Within DFT (PBE), SnGe₂SeTe₂ (space group P3m1) is found to have an elastic modulus C13 of 18.99 GPa, an elastic modulus C33 of 33.24 GPa, an elastic modulus C44 of 23.65 GPa, a VRH Poisson's ratio of 0.223, a longitudinal wave speed cL in a polycrystal of 3.209 km/s and a S-wave velocity of the polycrystalline material of 1.916 km/s.
TiMoN₂ (space group P6̄m2) was studied in DFT (PBE), where its elastic modulus C13 equals 132.7 GPa, its elastic modulus C33 equals 713.4 GPa, its elastic modulus C44 equals 202.2 GPa, its VRH Poisson's ratio equals 0.220, its longitudinal wave speed cL in a polycrystal equals 9.064 km/s and its S-wave velocity of the polycrystalline material equals 5.432 km/s.
InGa₃Al₂N₆ (space group P3m1) was studied in DFT-LDA, where its elastic modulus C13 equals 101.0 GPa, its elastic modulus C33 equals 377.6 GPa, its elastic modulus C44 equals 83.48 GPa, its VRH Poisson's ratio equals 0.274 and its hardness (Vickers, empirical estimate) equals 15.06 GPa.
Within DFT (PBEsol), HfTaC2 (space group P4/mmm) is found to have an elastic modulus C13 of 118.6 GPa, an elastic modulus C33 of 670.1 GPa, an elastic modulus C44 of 189.1 GPa, a VRH Poisson's ratio of 0.209, a longitudinal wave speed cL in a polycrystal of 6.534 km/s and a S-wave velocity of the polycrystalline material of 3.965 km/s.
Within DFT (PBEsol), Al2PAs (space group R3m) is found to have an elastic modulus C13 of 42.46 GPa, an elastic modulus C33 of 152.8 GPa, an elastic modulus C44 of 37.23 GPa, a VRH Poisson's ratio of 0.273, a hardness (Vickers, empirical estimate) of 6.387 GPa and a longitudinal wave speed cL in a polycrystal of 6.661 km/s.
HfMoN2 (space group P-6m2) was studied in DFT (PBEsol), where its elastic modulus C13 equals 176.1 GPa, its elastic modulus C33 equals 668.0 GPa, its elastic modulus C44 equals 194.9 GPa, its VRH Poisson's ratio equals 0.241, its longitudinal wave speed cL in a polycrystal equals 7.009 km/s and its S-wave velocity of the polycrystalline material equals 4.093 km/s.
Within DFT (PBEsol), MgCdSn2O6 (space group R3) is found to have an elastic modulus C13 of 84.45 GPa, an elastic modulus C33 of 186.6 GPa, an elastic modulus C44 of 48.90 GPa and a VRH Poisson's ratio of 0.315.
ordered Sc₀.₈In₀.₂N (space group R3̄m) was studied in DFT (PBEsol), where its elastic modulus C13 equals 101.4 GPa, its elastic modulus C33 equals 406.3 GPa, its elastic modulus C44 equals 120.9 GPa and its VRH Poisson's ratio equals 0.225.
ordered CdSe₀.₈Te₀.₂ (space group I4̄m2) was studied in DFT (PBE), where its elastic modulus C13 equals 37.16 GPa, its elastic modulus C33 equals 53.54 GPa and its elastic modulus C44 equals 20.21 GPa.
Within DFT (PBEsol), Mg₃H₂Cl₄ (space group I4/mmm) is found to have an elastic modulus C13 of 5.44 GPa, an elastic modulus C33 of 67.49 GPa and an elastic modulus C44 of 8.74 GPa.
Within DFT (PBEsol), CoNiCdGe (space group P4mm) is found to have an elastic modulus C13 of 117.7 GPa, an elastic modulus C33 of 201.9 GPa, an elastic modulus C44 of 69.91 GPa, a VRH Poisson's ratio of 0.332, a longitudinal wave speed cL in a polycrystal of 4.909 km/s and a S-wave velocity of the polycrystalline material of 2.463 km/s.
Within DFT (PBE), RuNiAl₂ (space group P4/mmm) is found to have an elastic modulus C13 of 113.5 GPa, an elastic modulus C33 of 310.1 GPa and an elastic modulus C44 of 107.1 GPa.
Within DFT (PBE), AlB2P2As (space group P3m1) is found to have an elastic modulus C13 of 45.08 GPa, an elastic modulus C33 of 286.9 GPa and an elastic modulus C44 of 72.80 GPa.
Within DFT (PBE), MgHgZnTe₃ (space group P3m1) is found to have an elastic modulus C13 of 24.03 GPa, an elastic modulus C33 of 61.22 GPa, an elastic modulus C44 of 11.62 GPa, a VRH Poisson's ratio of 0.335, a longitudinal wave speed cL in a polycrystal of 3.194 km/s and a S-wave velocity of the polycrystalline material of 1.591 km/s.
Within DFT (PBEsol), Al5PAs4 (space group R3m) is found to have an elastic modulus C13 of 39.71 GPa, an elastic modulus C33 of 145.7 GPa and an elastic modulus C44 of 35.74 GPa.
TiSiC₂ (space group P6₃mc) was studied in DFT (PBEsol), where its elastic modulus C13 equals 129.7 GPa, its elastic modulus C33 equals 244.9 GPa, its elastic modulus C44 equals 53.67 GPa, its VRH Poisson's ratio equals 0.322, its longitudinal wave speed cL in a polycrystal equals 8.966 km/s and its S-wave velocity of the polycrystalline material equals 4.595 km/s.
magnesium silicon arsenide (space group P3m1) was studied in DFT (PBEsol), where its elastic modulus C13 equals 34.71 GPa, its elastic modulus C33 equals 112.6 GPa, its elastic modulus C44 equals 13.80 GPa, its VRH Poisson's ratio equals 0.405, its longitudinal wave speed cL in a polycrystal equals 4.408 km/s and its S-wave velocity of the polycrystalline material equals 1.764 km/s.
Within DFT (PBE), NiZnSe2 (space group R-3m) is found to have an elastic modulus C13 of 60.33 GPa, an elastic modulus C33 of 119.2 GPa, an elastic modulus C44 of 24.42 GPa, a VRH Poisson's ratio of 0.336, a longitudinal wave speed cL in a polycrystal of 4.285 km/s and a S-wave velocity of the polycrystalline material of 2.129 km/s.
ordered AlP₀.₆As₀.₄ (space group R3m) was studied in DFT (PBEsol), where its elastic modulus C13 equals 43.07 GPa, its elastic modulus C33 equals 156.0 GPa and its elastic modulus C44 equals 37.82 GPa.
Ti₂RuAl (space group P4/mmm) was studied in DFT (PBEsol), where its elastic modulus C13 equals 141.9 GPa, its elastic modulus C33 equals 180.4 GPa, its elastic modulus C44 equals 76.77 GPa, its VRH Poisson's ratio equals 0.349, its longitudinal wave speed cL in a polycrystal equals 6.104 km/s and its S-wave velocity of the polycrystalline material equals 2.941 km/s.
LaBiO₂I₂ (space group P4mm) was studied in PBE+D3(BJ), where its elastic modulus C13 equals 17.14 GPa, its elastic modulus C33 equals 27.05 GPa, its elastic modulus C44 equals 14.00 GPa and its VRH Poisson's ratio equals 0.238.
SnGeS4 (space group P3m1) was studied in PBE+D3(BJ), where its elastic modulus C13 equals 12.45 GPa, its elastic modulus C33 equals 32.24 GPa, its elastic modulus C44 equals 11.91 GPa and its VRH Poisson's ratio equals 0.232.
Within PBE+D3(BJ), BiSbSe₂Te (space group R3m) is found to have an elastic modulus C13 of 26.32 GPa, an elastic modulus C33 of 47.76 GPa and an elastic modulus C44 of 33.14 GPa.
Sc3In2N5 (space group I4/mmm) was studied in DFT (PBEsol), where its elastic modulus C13 equals 124.7 GPa, its elastic modulus C33 equals 325.8 GPa, its elastic modulus C44 equals 133.8 GPa, its VRH Poisson's ratio equals 0.235, its longitudinal wave speed cL in a polycrystal equals 7.742 km/s and its S-wave velocity of the polycrystalline material equals 4.558 km/s.
Within optB88-vdW, GeSb₂S₂Te₂ (space group R3m) is found to have an elastic modulus C13 of 25.68 GPa, an elastic modulus C33 of 51.86 GPa, an elastic modulus C44 of 25.57 GPa and a VRH Poisson's ratio of 0.292.
HfSiC₂ (space group P3m1) was studied in DFT (PBE), where its elastic modulus C13 equals 98.13 GPa, its elastic modulus C33 equals 360.4 GPa, its elastic modulus C44 equals 14.92 GPa and its VRH Poisson's ratio equals 0.364.
Within DFT (PBE), zinc silicon nitride (space group P3m1) is found to have an elastic modulus C13 of 76.65 GPa, an elastic modulus C33 of 365.2 GPa and an elastic modulus C44 of 72.35 GPa.
Within WC, ordered Cd₀.₈Zn₀.₂S₀.₆Se₀.₄ (space group R3m) is found to have an elastic modulus C13 of 50.17 GPa, an elastic modulus C33 of 108.8 GPa, an elastic modulus C44 of 14.10 GPa and a VRH Poisson's ratio of 0.384.
Within DFT (PBEsol), ordered Ge₁.₅Si₁.₅N₄ (space group R3̄m) is found to have an elastic modulus C13 of 85.84 GPa, an elastic modulus C33 of 638.8 GPa and an elastic modulus C44 of 180.4 GPa.
Within DFT (PBE), ordered Mg₀.₄Zn₀.₆O (space group R3m) is found to have an elastic modulus C13 of 75.47 GPa, an elastic modulus C33 of 215.8 GPa and an elastic modulus C44 of 37.04 GPa.
Within PBE+D3(BJ), MoSeTe (space group P6₃mc) is found to have an elastic modulus C13 of 15.64 GPa, an elastic modulus C33 of 72.18 GPa, an elastic modulus C44 of 27.42 GPa and a VRH Poisson's ratio of 0.191.
ordered RuGa₀.₅Al₀.₅ (space group P4/mmm) was studied in DFT (PBEsol), where its elastic modulus C13 equals 170.0 GPa, its elastic modulus C33 equals 336.4 GPa, its elastic modulus C44 equals 135.3 GPa, its VRH Poisson's ratio equals 0.288, its longitudinal wave speed cL in a polycrystal equals 6.329 km/s and its S-wave velocity of the polycrystalline material equals 3.456 km/s.